Simulation summary

Task: estimate the DFT (r2SCAN) result for GaLaCa [P63/mmc].
Answer: states at the Fermi level 0.11 per eV per atom

Q: What does DFT (r2SCAN) give for GaVTaC [P63mc]?
A: The interband ε2 (0.5 eV) is 32, the interband ε2 (0.75 eV) is 32, the interband ε2 (1 eV) is 34, the interband ε2 (1.25 eV) is 24, the interband ε2 (1.5 eV) is 17 and the interband ε2 (2 eV) is 16.

Q: What does r2SCAN+rVV10 give for RbLiPuS3 [Cmcm]?
A: The electron mass (along c) is 2.6 m_e and the electron mass (along a) is 8.7 m_e.

Q: What does DFT (r2SCAN) give for InAu4Ba2Si3 [P-4m2]?
A: The plasma frequency is 4.93 eV, the rms Fermi velocity is 7.03 ×10⁵ m/s, the resistivity times mean free path is 14.6 ×10⁻¹⁶ Ω m², the lowest plasma frequency is 4.28 eV, the highest plasma frequency is 5.22 eV and the resistivity times mean free path along best axis is 12.8 ×10⁻¹⁶ Ω m².